Computed values

Crystal; Space group; Case; Theory; Remark; Result
PdMg2; Fd-3m, #227; r2SCAN structure; LAK + Boltzmann transport with a constant mean free path; the same calculation in r2SCAN missed its lab check; normal Hall coefficient at 295 K (low field, negative for n-type conduction) 0.951 ×10⁻¹⁰ m³/C
TaS3; C2/m, #12; r2SCAN structure, axes b < c < a; HSE06 + Boltzmann transport with a constant relaxation time; "the same calculation in r2SCAN missed its lab check on Hall coefficients for a constant mean free path; without dispersion, so weakly bound layers or chains may lie too far apart; the mean Hall coefficient's sign depends on the scattering that is assumed; may not be converged; so anisotropic that a polycrystal's value can lie far from the mean; numerically unsure, as it hardly conducts in one direction"; ordinary Hall effect (OHE) coefficient averaged over orientations at 295 K (weak field, negative for electrons) 4.67 ×10⁻¹⁰ m³/C
La3Cd2As6; C2/m; r2SCAN structure, axes b < c < a; r2SCAN with spin–orbit coupling + Boltzmann transport with a constant mean free path; "the same calculation in r2SCAN missed its lab check; the mean Hall coefficient's sign depends on the scattering that is assumed; so anisotropic that a polycrystal's value can lie far from the mean; numerically unsure, as it hardly conducts in one direction"; ordinary Hall effect (OHE) coefficient averaged over orientations at 295 K (weak field, negative for electrons) -22.6 ×10⁻¹⁰ m³/C